Calculated properties

HSE06-D3//r²SCAN+rVV10 run on PH3 adsorbed on hydroxylated α-Al2O3(0001), with 5.1 terminal OH and 5.1 bridging OH per nm², not dissociated, surface concentration 0.73E14 cm-2 (remark: not checked against measurements) finished: adsorption energy (negative if bound) = -0.47 eV
TASK run on ordinary bond between two Si atoms near the boundary between SiO2 and Si0.5Ge0.5(001) epitaxially strained to Si, 1.5 Å into the Si0.5Ge0.5 from interface 1, at a site bonded to 1 Ge + 1 O + 2 Si (remark: one site in one model; shallow levels aren't counted) finished: most stable defect charge state with the Fermi energy at the valence-band maximum of Si0.5Ge0.5 = 0.00 e, stable charge state at the CBM of Si0.5Ge0.5 = -1 e
GGA-PBEsol run on polar o-Hf0.5Zr0.5O2 co-doped with cation-site La (6.25%) and anion-site H (3.12%), stress-free, single Hf15Zr15La2O62H2 special quasirandom structure, collective polarization reversal through the nonpolar tetragonal intermediate (remark: the same calculation in r2SCAN+rVV10 missed its lab check; real films switch at far lower fields) finished: E_c (intrinsic, max. path slope, forward) = 13.0 MV/cm, theoretical intrinsic coercivity from the steepest slope of the polarization-reversal path, backward = 7.9 MV/cm
TASK on r²SCAN geometries run on InAlP2 (space group P-4m2) in which Sn replaces 3.12% of the Al atoms (3.4×10²⁰ cm⁻³), long-range-ordered alloy, regularly spaced neutral dopants, constrained to the pristine r2SCAN cell, no SO coupling (remark: not checked against measurements) finished: calculated mean energy of the majority-spin Sn s level in the gap above the valence band edge = 2.13 eV, calculated lowest energy of the majority-spin Sn s-like state in the forbidden gap, measured from the valence-band maximum = 1.95 eV, calculated top of the majority-spin Sn s level in the gap above the valence band edge = 2.19 eV, fractional occupation of the majority-spin Sn s level within the gap = 98 %, majority-spin Sn s gap-level weight on Sn = 30 %
ωB97M-V/C-PCM//B3LYP-D4 with no outer waters run on reaction of [Cr(C2H3N3)(H2O)5]³⁺ with C2H3N3 in water to yield [Cr(C2H3N3)2(H2O)4]³⁺ and H2O, ligand, in any protonation state: 1,2,4-triazole (remark: the same calculation in ωB97M-V/SMD missed its lab check) finished: common logarithm of the equilibrium binding constant at 25 °C = 7.6
r2SCAN meta-GGA run on planar-constrained hexagonal h-AlN with 8.33% of the cations replaced by B and 8.33% by Gd, fully relaxed, single Al40B4Gd4N48 SQS (remark: the same calculation in HSE06 missed its lab check; 4f levels left out) finished: calculated band gap E_g (counting any defect levels) = 3.03 eV
PBEsol molecular dynamics run on bare monoclinic HfO2(-111), one impact of a neutral 25 eV Br atom, incident along the normal, aimed at a point 0.1 Å from the highest Hf atom, on a line that passes 1.69 Å from O at the top and 0.10 Å from Hf 0.9 Å below the top, slab at 0 K (remark: not checked against measurements; one trajectory, not a mean) finished: number of substrate bonds left broken = 0.00
HISS run on rock-salt magnesia, substitutional Pd impurity at the Mg site, total magnetic moment 1 μB for q = +1 and 2 μB for q = 0 (remark: such values missed their lab check) finished: Franck–Condon shift d_FC in charge state +1, from the geometry of charge state 0 = 1.54 eV, dimensionless Huang–Rhys coupling constant S for the defect relaxing in charge state +1 from its charge 0 geometry = 21, 1D effective phonon energy ħΩ, charge +1, +1/0 CCD = 69 meV, Franck–Condon shift d_FC in charge state 0, from the geometry of charge state +1 = 1.72 eV, dimensionless Huang–Rhys coupling constant S for the defect relaxing in charge state 0 from its charge +1 geometry = 23, 1D effective phonon energy ħΩ, charge 0, +1/0 CCD = 69 meV
DLPNO-CCSD(T)/CBS//B3LYP-D4 plus ωB97M-V/SMD solvation run on aqueous-phase F⁻ attack that cleaves the Si–N bond of the SiN_x model cluster Si(NH2)2(OH)-NH2, associative pathway, 3 additional explicit waters, etchant concentration 1 mol/L (remark: this method missed its lab check; in ωB97M-V/SMD it lies below a neighboring minimum, so is no barrier from that side) finished: relative Gibbs energy of the third transition state (hydrogen transfer, 25 °C, separated reactants = 0) = 35.1 kJ/mol, G(TS4) − G(separated reactants) for Si-N cleavage at 25 °C = 32.3 kJ/mol
r²SCAN ΔSCF run on amorphous In-Zn oxide (In:Zn = 1:2), O atom (neighbours Zn at 1.94 Å (which has 5 O), Zn at 1.97 Å (4 O), Zn at 1.97 Å (5 O), Zn at 2.02 Å (4 O); 2.39 Å from the defect) at interstitial H (charge -1; as H on metal; nearest metals Zn at 1.7 Å, Zn at 1.7 Å, Zn at 2.6 Å, Zn at 2.7 Å and Zn at 2.9 Å) (remark: not checked against measurements; a learned potential made the glass; usually not the lowest form at this charge; includes a lasting rearrangement of the glass; without the cell's charged background, about 0.2 eV higher per unit of positive charge) finished: O 1s binding energy relative to the average for oxygen in the defect-free film = -0.51 eV
rev-vdW-DF2 run on reaction Cu(cod)* → Cu(cyclo[CH2CH2CHCHCH2CHCHCH])* + H* on Al/Cu-terminated η2-CuAl(001) (axes b < c < a), cod: 1,5-cyclooctadiene (remark: the barrier may be too low, as DFT didn't follow the whole path) finished: TS C···H distance (bond cleavage) = 1.47 Å, TS imaginary mode frequency with a frozen slab (absolute value) = 987 cm^-1, Q_ads^TS (Bader, net) = -1.14 e, ZPVE correction to the forward barrier height = -0.17 eV
r²SCAN molecular dynamics run on Cl-exchanged α-quartz SiO2(0001) (9.7 geminal silanols per nm², 6.3 OH→Cl exchanges per nm²), one impact of a neutral 25 eV Ar atom, incident normal to the surface, aimed at a point 0.1 Å from the highest Si atom, on a line 1.97 Å from Cl 2.7 Å above the top and 1.32 Å from H 1.7 Å above the top, slab at 0 K, depths below the host's highest atom, with negative values above it (remark: one trajectory, not a mean) finished: nearest-neighbor distance d_NN of the projectile at 382.4 fs = 4.06 Å
HSE06 hybrid DFT run on c-elemental silicon, Au on a lattice site neighboring Ga on a lattice site, charge +1, spin 1/2, about Cs symmetry, nucleus: Au with 3 Si at 2.42 to 2.44 Å and 1 Ga at 2.64 Å, part of the defect, 2.42 Å from the atom with the most spin (remark: transition-metal guests' couplings missed their lab check) finished: ¹⁹⁷Au hyperfine A-tensor eigenvalue closest to zero = -12.3 MHz, intermediate-magnitude principal value of the ¹⁹⁷Au hyperfine tensor = -60.5 MHz, largest-magnitude principal value of the ¹⁹⁷Au hyperfine tensor = -66.6 MHz, ¹⁹⁷Au isotropic hyperfine coupling from core spin polarization = -2.64 MHz
rev-vdW-DF2 run on reaction Sc(acac)3* + H* → Sc(acac)2* + Hacac* on Sc/Si-terminated ScSi(010) (axes c < a < b), Hacac: acetylacetone (enol), acac: acetylacetonate (remark: this method missed its lab check) finished: E_TS − E_IS, with the reactants adsorbed separately as the initial state = 2.65 eV
HSE06 hybrid DFT run on diamond-cubic germanium (Fd-3m, #227), As on a lattice site neighboring Bi on a lattice site, total magnetic moment 1 μB for q = +1 and 0 μB for q = 0 (remark: one charge is never the lowest (negative U); it has rearranged away from the named sites) finished: configuration-coordinate difference ΔQ between the q = +1 and q = 0 equilibrium geometries = 10.25 amu^½ Å, largest single-atom relaxation between charge states +1 and 0 = 0.91 Å
r2SCAN meta-GGA run on P at an Nb site in a-NbN, averaged over sites (remark: a learned potential made the glass) finished: Bader effective charge of P, positive for electron loss = 0.99 e, V_Bader(P) = 12.0 Å^3, local moment on the P atom = 0 Bohr magnetons, minimum interatomic distance to P = 1.72 Å
HSE06 hybrid DFT run on h-BN (P63/mmc), Mg on B's site next to interstitial H, at the measured lattice, charge -1, spin 1/2, about Cs symmetry, nucleus: Mg with 4 N at 1.95 to 2.25 Å and 1 H at 2.07 Å, part of the defect, 2.36 Å from the atom with the most spin (remark: this charge is never the stable one; the isotropic part lacks core polarization) finished: ²⁵Mg principal hyperfine coupling constant of smallest magnitude = -52.3 MHz, ²⁵Mg principal hyperfine coupling constant of intermediate magnitude = -52.3 MHz, largest-magnitude ²⁵Mg A-tensor eigenvalue = -64.9 MHz
dielectric-dependent r²SCAN hybrid on r²SCAN geometries run on GaAs (gallium(III) arsenide) (F-43m, #216), Ge_Ga at the As core of the 90° Shockley partial dislocation, Burgers vector 1/6⟨112⟩, line along ⟨110⟩, glide plane (111), core structure: glide set, with the double-period reconstruction, one defect per 16.0 Å of line (remark: the same calculation in r2SCAN missed its lab check in Si; includes the potential of a charged line, which depends on the cell) finished: segregation energy from the bulk (charge state +1) to the dislocation core (charge state -1), Fermi level at mid-gap, sign chosen so that positive means attraction = 0.17 eV
HSE06//r²SCAN+rVV10 run on single Ta atom adsorbed on monolayer 1T-HfS2 (remark: the same calculation in r2SCAN+rVV10 missed its lab check on barriers) finished: activation energy for adatom hopping along the easiest direction = 1.092 eV
rev-vdW-DF2//r²SCAN+rVV10 run on HfF4(100) with an extra HfF4 formula unit, ligand transfer F* + Hacac → acac* + HF, which hands acac to the added Hf atom (originally bonded to 6 F), in-plane supercell area: 1.52 nm2 (remark: not checked against measurements) finished: E_ads before reaction (negative = bound) = -1.68 eV, net reaction energy including product desorption, relative to the separated reactants = -0.68 eV, reaction energy to the adsorbed products, referenced to the separated reactants, excluding desorption = -1.10 eV, energy to desorb the gaseous product = 0.41 eV, ΔE (separated reactants → separated products, most stable surface structure found) = -0.96 eV
r2SCAN meta-GGA run on amorphous Ga-Zn oxide (Ga:Zn = 2:1), Zn atom (with a share of the trapped electrons; neighbours O at 1.99, 2.02 and 2.26 Å; nearest metal Ga at 2.41 Å; 2.09 Å from the defect) at an O vacancy (charge 0; the missing O was bonded to 2 Ga and 2 Zn; nearest metals Zn at 2.1 Å, Ga at 2.2 Å, Ga at 2.2 Å, Zn at 2.3 Å and Ga at 3.5 Å) (remark: not checked against measurements; a learned potential made the glass; with the core hole its sign may differ) finished: initial-state contribution to the Zn 1s binding energy shift from the average over Zn atoms in the defect-free film = 0.70 eV, initial-state Zn 1s core-level shift (CLS) from the same atom's binding energy in the pristine structure = 0.50 eV
r2SCAN meta-GGA run on ZrSiO4 (zirconium orthosilicate) (I4_1/amd, #141), vacancy on the O sublattice, net magnetization 1 μB (q = -1), 0 μB (q = -2), metastable geometry for q = -1 (remark: the spin is unsure; a lower electronic state was found; such values missed their lab check) finished: Franck–Condon shift d_FC in charge state -1, from the geometry of charge state -2 = 0.89 eV, dimensionless Huang–Rhys coupling constant S for the defect relaxing in charge state -1 from its charge -2 geometry = 26, 1D effective phonon energy ħΩ, charge -1, -1/-2 CCD = 26 meV, 1D effective phonon energy ħΩ, charge -2, -1/-2 CCD = 29 meV, full width at half maximum of the emission band at 0 K for hole capture at charge -2 = 0.51 eV
harmonic transition-state theory on optB88-vdW//rev-vdW-DF2 run on dissociation of adsorbed WCl6 into WCl5* and Cl* on Si-terminated WSi2(112) (tetragonal phase) bearing 4.8 CH3 per nm², periodic surface cell of 1.24 square nanometres (remark: the same calculation in rev-vdW-DF2 missed its lab check on clean surfaces' barriers; includes a transfer of charge that depends on the cell, and is probably overstated; the barrier may be too high, as the path starts above the reactants' lowest state; the layer rearranges into a higher form than its reference, and a lower one may exist) finished: log10 of the rate constant of the forward reaction in s⁻¹ at 200 °C = 5.9, log10 of the rate constant of the forward reaction in s⁻¹ at 300 °C = 7.1, log10 of the rate constant of the forward reaction in s⁻¹ at 400 °C = 7.9
harmonic transition-state theory on r²SCAN+rVV10//rev-vdW-DF2 run on elementary step *SiClF → *SiCl + *F on tetragonal-phase MoSi2(110) with mixed Mo/Si termination (remark: the same calculation in rev-vdW-DF2 missed its lab check on barriers) finished: log10 of the rate constant of the forward reaction in s⁻¹ at 200 °C = 2.8, log10 of the rate constant of the forward reaction in s⁻¹ at 300 °C = 4.6, log10 of the rate constant of the forward reaction in s⁻¹ at 400 °C = 5.9, log10 of the reverse rate constant in s⁻¹ at 300 °C, per site at unit coverages = 7.4
HSE06-D3(BJ)//r²SCAN+rVV10 with a ωB97M-V cluster correction run on β-phase Si3N4(0001) with surface group densities of 6.0 nm⁻² (NH2) and 6.0 nm⁻² (NH), reaction N-H* + VOCl3 → N-VOCl2* + HCl (first ligand exchange), 1.50 nm² simulation cell (remark: not checked against measurements) finished: E_ads before reaction (negative = bound) = -1.11 eV, overall reaction energy, from separated reactants to separated products = -0.53 eV, reaction energy to the adsorbed product state, referenced to the separated reactants, before desorption = -0.98 eV, desorption energy of the volatile product = 0.45 eV
optB86b-vdW on r²SCAN geometries run on RuSi (ruthenium monosilicide) (Pm-3m, #221), vacancy-mediated migration of Ir, substitutional on the Ru site, paired with V_Ru (remark: not checked against measurements; an upper bound; activation energies built on it missed their lab check) finished: 3D migration barrier = 3.86 eV, E_saddle,max (solute hops) − E_min (solute–vacancy pair) = 3.62 eV
harmonic transition-state theory on optB88-vdW//rev-vdW-DF2 run on dissociation of adsorbed CH3OH into CH2OH* and H* on Ru(0001) bearing 1.3 2,4-dimethylpentadienyl per nm², 1.59 nm² cell, dmpd: 2,4-dimethylpentadienyl (remark: the same calculation in rev-vdW-DF2 missed its lab check on clean surfaces' barriers; any barrier to entering the layer is left out) finished: log10 γ (reaction probability per gas-phase collision with the surface, no blocking by the layer, 300 °C) = -4.4
LAK on r²SCAN geometries run on amorphous Ga-Zn-O with Ga:Zn = 5:1, O atom (bonded to 2 Ga and 1 Zn; 2.29 Å from the defect) at interstitial H (charge -1; as a hydroxyl; nearest metals Ga at 2.2 Å, Zn at 2.5 Å, Ga at 2.5 Å, Ga at 2.7 Å and Ga at 3.1 Å) (remark: such values missed their lab check; a learned potential made the glass; metals trap two of the electrons; includes a lasting rearrangement of the glass) finished: nuclear quadrupole coupling constant C_Q of ¹⁷O = 5.44 MHz
BEEF-vdW on rescaled rev-vdW-DF2 geometries run on Hf in place of one Si atom 5.0 Å below the Ni/Si-terminated NiSi(010) surface, axes b < a < c (remark: the same calculation in rev-vdW-DF2 missed its lab check on pure metals) finished: substitution energy E_sub (Hf on the Si site, elemental solid reference states) = 0.78 eV
HSE06 on r²SCAN+rVV10 geometries run on the 180° domain wall on (100) in polar orthorhombic (Pca21) Hf0.5Zr0.5O2, with the tetragonal pattern reversed and the polar layers in register, cations ordered in planes that alternate along c, at -1% biaxial strain across the polar axis (remark: not checked against measurements; the cell's two walls differ; the functionals may have ended in unlike forms of the wall) finished: σ_DW = 263.7 mJ/m²
TASK run on C_Si near the SiO2/4H-SiC heterointerface, model 3 with both polar faces, in 4H-SiC, 3.8 Å from C-face SiO2/4H-SiC(000-1) interface 2, site coordinated by 4 C (remark: one site in one model; shallow levels aren't counted) finished: charge state of lowest formation energy for E_F from E_v to E_c of 4H-SiC = 0.00 e
r²SCAN on HSE06 geometries run on bixbyite indium sesquioxide (Ia-3, #206), substitutional Mg impurity at the In site neighboring a substitutional Ti impurity at the In site, charge +1, spin 1/2, on the In site with 6 O at a mean 2.18 Å and the In site with 6 O at a mean 2.19 Å, about C1 symmetry, nucleus: In with 6 O at 2.10 to 2.48 Å, 4.6 Å from the atom with the most spin (remark: a lower, rearranged state exists; the isotropic part lacks core polarization) finished: ¹¹⁵In isotropic hyperfine constant = -93.7 MHz, axial component of the ¹¹⁵In hyperfine tensor, (A∥ − a_iso)/2 = 2.78 MHz